DFT results

## monoclinic ZrO2 (space group #14), (F_i–Nb_Zr) defect complex, charge -2, spin 1, about C1 symmetry, nucleus: Zr with 7 O at 2.03 to 2.30 Å, 3.39 Å from the atom with the most spin
DD-PBE0 on HSE06 geometries results
remark: not checked against measurements; the sign means little, as η is near 1
⁹¹Zr quadrupole coupling constant C_Q: 34.2 MHz